Computed values

- Cs4MgS3 [No. 4]: DFT-HSE06 calculated minimum direct band gap 3.40 eV, calculated SOC-corrected band gap 3.35 eV
- BaCu2O4 [Imma]: HSEsol calculated minimum direct band gap 3.29 eV, mass density 5.13 g cm⁻³, energy above the lowest-energy combination of other phases 49 meV atom⁻¹
- Li2Ni5O6 [P-3m1]: r2SCANh calculated minimum direct band gap 4.15 eV, mass density 5.89 g cm⁻³, energy above the lowest-energy combination of other phases 27 meV atom⁻¹
- Sr3Cu4Tc2O5S4 [C2/m]: DFT-HSE06 calculated minimum direct band gap 0.73 eV
- GaAl4As5 [P21]: DFT-HSE06 calculated minimum direct band gap 2.31 eV, calculated SOC-corrected band gap 2.05 eV
- BeHfN2 [No. 156]: DFT-PBEsol calculated minimum direct band gap 2.58 eV, calculated SOC-corrected band gap 1.96 eV
- RbAcSiO4 [No. 62]: DFT-HSE06 calculated minimum direct band gap 6.44 eV
- Bi13O20 [I23]: DFT-HSE06 calculated minimum direct band gap 2.49 eV, mass density 9.10 g cm⁻³, energy above the lowest-energy combination of other phases 35 meV atom⁻¹
- 3R-CuInO2: DFT-HSE06 calculated minimum direct band gap 2.64 eV
- CaBi2Ta2O9 [Cmc21]: DFT-HSE06 calculated minimum direct band gap 4.30 eV, calculated SOC-corrected band gap 4.04 eV
- BaLu2Hf4S12 [C2/m]: r2SCANh calculated minimum direct band gap 3.03 eV, mass density 5.32 g cm⁻³, energy above the lowest-energy combination of other phases 6 meV atom⁻¹
- TlInP2 [No. 115]: DFT-HSE06 calculated minimum direct band gap 0.43 eV
- NiSnO3 [R32]: DFT-HSE06 calculated minimum direct band gap 3.06 eV, mass density 6.75 g cm⁻³, energy above the lowest-energy combination of other phases 52 meV atom⁻¹
- Mg9Ni6Ga4O21 [No. 8]: DFT-HSE06 calculated minimum direct band gap 4.01 eV, mass density 5.13 g cm⁻³, energy above the lowest-energy combination of other phases 35 meV atom⁻¹
- MgBe2N2 [No. 164]: DFT-r2SCAN calculated minimum direct band gap 5.86 eV
- HoCuO2 [No. 14]: r2SCANh (remark: 4f levels left out) calculated minimum direct band gap 2.57 eV